DFT results

Al2RhLi in Cmcm, no. 63 by r²SCAN -> mean linear thermal expansion at 300 K in the full quasi-harmonic approximation by r2SCAN 13.5 10⁻⁶/K, share of the positive part of the expansion at 300 K that modes with a negative Grüneisen parameter cancel, by r2SCAN 0.00 %
CsB4O6 in R-3, no. 148 by r²SCAN -> mean linear thermal expansion at 300 K in the full quasi-harmonic approximation by r2SCAN 11.9 10⁻⁶/K, share of the positive part of the expansion at 300 K that modes with a negative Grüneisen parameter cancel, by r2SCAN 7 %, lowest thermal expansion in any direction at 300 K by r2SCAN 0.5 10⁻⁶/K, highest thermal expansion in any direction at 300 K by r2SCAN 31.5 10⁻⁶/K
Zr3MgCeN6 in P21/m, no. 11 by r²SCAN -> mean linear thermal expansion at 300 K in the full quasi-harmonic approximation by r2SCAN 9.2 10⁻⁶/K, share of the positive part of the expansion at 300 K that modes with a negative Grüneisen parameter cancel, by r2SCAN 0.00 %
alpha-quartz germanium(IV) oxide by r²SCAN -> mean linear thermal expansion at 300 K in the full quasi-harmonic approximation by r2SCAN 8.2 10⁻⁶/K, share of the positive part of the expansion at 300 K that modes with a negative Grüneisen parameter cancel, by r2SCAN 5 %, lowest thermal expansion in any direction at 300 K by r2SCAN 2.2 10⁻⁶/K, highest thermal expansion in any direction at 300 K by r2SCAN 11.0 10⁻⁶/K; vs experimental value: GeO2 (amorphous): linear thermal expansion coefficient = 6.9 10⁻⁶/K (298 K)
double perovskite MgCa2TeO6 by r²SCAN -> mean linear thermal expansion at 300 K in the full quasi-harmonic approximation by r2SCAN 9.8 10⁻⁶/K, share of the positive part of the expansion at 300 K that modes with a negative Grüneisen parameter cancel, by r2SCAN 0.00 %
MgMoO4 in P-1 by r²SCAN -> mean linear thermal expansion at 300 K in the full quasi-harmonic approximation by r2SCAN 11.2 10⁻⁶/K, share of the positive part of the expansion at 300 K that modes with a negative Grüneisen parameter cancel, by r2SCAN 2 %
Ru4CdPb3O14 in R-3m, no. 166 by r²SCAN -> mean linear thermal expansion at 300 K in the full quasi-harmonic approximation by r2SCAN 9.7 10⁻⁶/K, share of the positive part of the expansion at 300 K that modes with a negative Grüneisen parameter cancel, by r2SCAN 0.00 %
alpha-manganous sulfide in Fm-3m, no. 225 by r²SCAN -> mean linear thermal expansion at 300 K in the full quasi-harmonic approximation by r2SCAN 15.7 10⁻⁶/K, share of the positive part of the expansion at 300 K that modes with a negative Grüneisen parameter cancel, by r2SCAN 0.00 %
CaSc2O4 (calcium scandium oxide) in Fd-3m, no. 227 by r²SCAN -> mean linear thermal expansion at 300 K in the full quasi-harmonic approximation by r2SCAN 7.4 10⁻⁶/K, share of the positive part of the expansion at 300 K that modes with a negative Grüneisen parameter cancel, by r2SCAN 4 %
BaSrAlTaO6 in F-43m by r²SCAN -> mean linear thermal expansion at 300 K in the full quasi-harmonic approximation by r2SCAN 8.5 10⁻⁶/K, share of the positive part of the expansion at 300 K that modes with a negative Grüneisen parameter cancel, by r2SCAN 0.00 %